We ran DFT-PBEsol on tetragonal ZnCd4Se5 in I-4m2, no. 119 and found that its Debye temperature (elastic) is 195.8 K.
When V2TaNbC4 in Pmmm is calculated with DFT-PBEsol, the Debye temperature (elastic) is 762.8 K.
We ran DFT-HSE06 on Sr2MgLi in P4mm and found that its Debye temperature (elastic) is 210.8 K.
We ran DFT-PBEsol on trigonal MgCa2S3 in P-3m1, no. 164 and found that its Debye temperature (elastic) is 478.5 K.
When Ba3CaS4 in Cmmm is calculated with SevenNet-l3i5 (machine-learned potential), the Debye temperature (elastic) is 250.3 K.
We ran DFT-PBEsol on Cs3Au2I in Immm and found that its Debye temperature (elastic) is 83.39 K.
When orthorhombic Pt5Ti in Cmmm, no. 65 is calculated with DFT-HSE06, the Debye temperature (elastic) is 307.6 K.
We ran DFT-PBEsol on monoclinic In3V2Nb in C2/m, no. 12 and found that its Debye temperature (elastic) is 319.2 K.
We ran DFT-PBEsol on YNiP2 in I-4m2 and found that its Debye temperature (elastic) is 522.1 K.
When orthorhombic In3BP3As in Amm2, no. 38 is calculated with PET-MAD-S 1.6 (machine-learned potential), the Debye temperature (elastic) is 324.7 K.
We ran DFT-HSE06 on tetragonal BeSr3N2O in P4/mmm, no. 123 and found that its Debye temperature (elastic) is 366.4 K.
We ran DFT-PBEsol on orthorhombic Co5IrTa2 in Amm2, no. 38 and found that its Debye temperature (elastic) is 451.9 K.